DFT results

the reaction CF3CHO* → CF3CO* + H* on Ir(100) | RPBE//rev-vdW-DF2 (remark: no saddle was found on the path) | energy of the highest point on the proposed path relative to the adsorbed reactant 0.01 eV | apparent activation energy along the proposed path, relative to the reactant in the gas phase -0.30 eV
reaction Al(N(CH3)2)I2* → Al(N(CH3)2)I* + I* on Al-terminated D023-ZrAl3(110) | optB88-vdW//rev-vdW-DF2 (remark: the same calculation in rev-vdW-DF2 missed its lab check; no saddle was found on the path; the top lies below the separated reactants or products) | energy of the highest point on the proposed path relative to the adsorbed reactant -0.08 eV | apparent activation energy along the proposed path, relative to the reactant in the gas phase -2.89 eV
reaction Rh(CH2CHCHCH2)(Cp)* → Rh(CH2CHCHCH2)* + (Cp)* on Rh(111) precovered with 1.9 (Cp) per nm², surface cell area 1.57 nm² | RPBE//rev-vdW-DF2 (remark: an adsorbate's ring lies on the surface, and has nearly left its metal; an adsorbed state may be short-lived; no saddle, as the path falls straight to the products; the reactant is unbound in this method, so this means little; the top lies below the separated reactants or products) | energy of the highest point on the proposed path relative to the adsorbed reactant -0.08 eV
reaction Al(N(CH3)2)2(Me-amd)* → Al(N(CH3)2)(Me-amd)* + N(CH3)2* on Al-terminated NiAl(100), Me-amd: N,N'-dimethylacetamidinate | r2SCAN+rVV10//rev-vdW-DF2 (remark: the same calculation in rev-vdW-DF2 missed its lab check; the barrier may be far too high, as the path may not begin at the reactant's lowest pose; no saddle, as the path falls straight to the products) | energy of the highest point on the proposed path relative to the adsorbed reactant 0.93 eV | apparent activation energy along the proposed path, relative to the reactant in the gas phase -3.44 eV